First-principles data

La3Cu3Bi4 in I-43d, Sn on Bi's site, in the growth that favours it most | r²SCAN+rVV10 with HSE06 band edges | charge-state 0 formation energy (E_F at the VB maximum): 0.62 eV | charge-state -1 formation energy (E_F at the VB maximum): 0.72 eV
CdIn4As4S in R3m, Cd vacancy, in the growth that favours it most | r²SCAN+rVV10 with HSE06 band edges | charge-state 0 formation energy (E_F at the VB maximum): 2.27 eV | charge-state -1 formation energy (E_F at the VB maximum): 2.30 eV | charge-state -2 formation energy (E_F at the VB maximum): 2.45 eV
Ru₃Al₂Si₃ in #2, Alᵢ defect, defect formation energy minimized over growth conditions | r²SCAN with HSE06 band edges (remark: further charges may be stable) | charge-state +3 formation energy (E_F at the VB maximum): 2.13 eV | charge-state +1 formation energy (E_F at the VB maximum): 2.96 eV
ordered Hf₀.₇₅Zr₀.₂₅O₂ in #121, V_O defect, 8i site at (0.25, 0.25, 0.35), under the growth conditions most favorable for the defect | r²SCAN with HSE06 band edges (remark: further charges may be stable) | charge-state +2 formation energy (E_F at the VB maximum): -8.08 eV | charge-state +1 formation energy (E_F at the VB maximum): -3.46 eV | charge-state 0 formation energy (E_F at the VB maximum): 1.04 eV
cubic Sc₂O₃, V_Sc defect, under growth conditions most conducive to the defect, on the 8a site at (0, 0, 0) | r²SCAN with HSE06 band edges | charge-state +2 formation energy (E_F at the VB maximum): 4.59 eV | charge-state +1 formation energy (E_F at the VB maximum): 5.44 eV | charge-state 0 formation energy (E_F at the VB maximum): 6.58 eV | charge-state -2 formation energy (E_F at the VB maximum): 8.95 eV | charge-state -3 formation energy (E_F at the VB maximum): 10.66 eV
MgSiAsP in I212121, Al on Si's site, in the growth that favours it most | r²SCAN with HSE06 band edges | charge-state +1 formation energy (E_F at the VB maximum): 1.63 eV | charge-state 0 formation energy (E_F at the VB maximum): 1.50 eV | charge-state -1 formation energy (E_F at the VB maximum): 1.54 eV
Cu₂HgSiTe₂S₂ in #5, Hᵢ defect, defect formation energy minimized over growth conditions | r²SCAN with HSE06 band edges | charge-state +1 formation energy (E_F at the VB maximum): 1.07 eV | charge-state -1 formation energy (E_F at the VB maximum): 2.78 eV
ordered Cd₀.₅Zn₀.₅Se in #115, Seᵢ defect, defect formation energy minimized over growth conditions | r²SCAN+rVV10 with HSE06 band edges | charge-state +2 formation energy (E_F at the VB maximum): 1.79 eV | charge-state +1 formation energy (E_F at the VB maximum): 1.17 eV | charge-state 0 formation energy (E_F at the VB maximum): 1.46 eV | charge-state -1 formation energy (E_F at the VB maximum): 3.77 eV | charge-state -2 formation energy (E_F at the VB maximum): 6.13 eV